First-principles data

At the ωB97M-V//ωB97X-D3(BJ) level, gaseous La(iPrCp) (name: (isopropylcyclopentadienyl)lanthanum) (remark: a ground state's spin is unsure; spin-contaminated; not a one-electron transition, so may not be a spectrum's first strong band) shows a La 6s contribution to the orbital from which the electron is removed in vertical ionisation of 67 %, a La 5d contribution to the orbital from which the electron is removed in vertical ionisation of 26 %, a proportion of the orbital vacated on vertical ionisation lying outside the occupied shells of the free atoms of 5 % and a root-mean-square (RMS) radius of the orbital from which the electron is removed in vertical ionization of 2.4 Å.

According to ωB97M-V//ωB97X-D3(BJ), gaseous LaF (name: lanthanum monofluoride) (remark: spin-contaminated; not a one-electron transition, so may not be a spectrum's first strong band) has a La 6s contribution to the orbital from which the electron is removed in vertical ionisation of 82 %, a La 5d contribution to the orbital from which the electron is removed in vertical ionisation of 13 %, a proportion of the orbital vacated on vertical ionisation lying outside the occupied shells of the free atoms of 5 % and a root-mean-square (RMS) radius of the orbital from which the electron is removed in vertical ionization of 2.4 Å.